DFT results

- D022 TaAl3, +1.5% [100]/[001] shear strain: EAM (force field) total energy per atom referenced to zero strain 0.395 meV atom⁻¹, shearing stress 0.500 GPa
- baddeleyite-type NbNO, +1% equibiaxial strain in (010): AM05 total energy per atom referenced to zero strain 2.698 meV atom⁻¹, mean biaxial stress (tension positive) 4.478 GPa
- rutile (TiO2), +5.4% [110]/[001] shear strain: DFT (LDA) total energy per atom referenced to zero strain 11.61 meV atom⁻¹, shearing stress 6.827 GPa
- ZnTe, under uniaxial strain of -2.4% in the [110] direction: DFT-PBEsol total energy per atom referenced to zero strain 3.866 meV atom⁻¹, applied uniaxial stress (σ > 0 for tension) -1.660 GPa
- trigonal Cs3Bi2Br9 [P-3m1], -1.5% equibiaxial strain in (0001): DFT-PBEsol total energy per atom referenced to zero strain 1.185 meV atom⁻¹, mean biaxial stress (tension positive) -0.348 GPa
- beta-GaS, +3% strain along [11-20], no Poisson relaxation: optB88-vdW total energy per atom referenced to zero strain 6.239 meV atom⁻¹, applied uniaxial stress (σ > 0 for tension) 2.907 GPa
- L12 CrPt3 [Pm-3m], +1.5% biaxial strain in the (001) plane: PET-OMat-S (machine-learned potential) total energy per atom referenced to zero strain 5.298 meV atom⁻¹, mean biaxial stress (tension positive) 3.672 GPa
- hexagonal PtNi5 [P-6m2], +1.5% equibiaxial strain in (0001): DFT-PBEsol (remark: doubtful) total energy per atom referenced to zero strain 5.855 meV atom⁻¹
- trigonal ordered ZnS0.5Te0.5 [P3m1], under uniaxial strain of +1.5% in the [0001] direction: PET-OMat-S (machine-learned potential) total energy per atom referenced to zero strain 1.486 meV atom⁻¹, applied uniaxial stress (σ > 0 for tension) 1.329 GPa
- monoclinic ordered Zn0.25Cd0.75S0.25Se0.5Te0.25 [Cm], under uniaxial strain of +3% in the [010] direction: DFT-r2SCAN total energy per atom referenced to zero strain 3.626 meV atom⁻¹, applied uniaxial stress (σ > 0 for tension) 1.384 GPa
- monoclinic CO2 [C2], -3% equibiaxial strain in (001), other strain components zero: optB88-vdW total energy per atom referenced to zero strain 17.89 meV atom⁻¹, mean biaxial stress (tension positive) -10.73 GPa
- rhombohedral ordered Sc0.5Ga0.5N [R-3m], under uniaxial strain of +2% in the [0001] direction: DFT-PBEsol total energy per atom referenced to zero strain 4.902 meV atom⁻¹, applied uniaxial stress (σ > 0 for tension) 7.800 GPa
- cubic NiZrF6 [Fm-3m], +0.75% equibiaxial strain in (001): PET-OMat-S (machine-learned potential) total energy per atom referenced to zero strain 1.206 meV atom⁻¹, mean biaxial stress (tension positive) 1.521 GPa
- TiPtCu4 [F-43m], +4.5% shear strain between [110] and [001]: PET-OMat-S (machine-learned potential) total energy per atom referenced to zero strain 4.972 meV atom⁻¹, shearing stress 2.760 GPa
- tetragonal CuGeP2 [I-42d], -1% equibiaxial strain in (001): PET-OMat-S (machine-learned potential) total energy per atom referenced to zero strain 0.974 meV atom⁻¹, mean biaxial stress (tension positive) -0.806 GPa
- monoclinic Mg2Cd2Hg2TeS5 [C2], under uniaxial strain of +3% in the [010] direction: MACE-MPA-0 (machine-learned potential) total energy per atom referenced to zero strain 1.550 meV atom⁻¹, applied uniaxial stress (σ > 0 for tension) 0.638 GPa